DFT results

## TaNbW2S2O6 in Cm
r2SCAN meta-GGA results
remark: doubtful: the cell and its end members may not have kept one structure
enthalpy of mixing ΔH_mix from the Cmm2 end members TaNbW2O8 and TaNbW2S8: 149.0 meV/atom

## TaNbW2S7O in Cm
DFT (PBEsol) results
remark: doubtful: the cell and its end members may not have kept one structure
enthalpy of mixing ΔH_mix from the Cmm2 end members TaNbW2O8 and TaNbW2S8: 45.10 meV/atom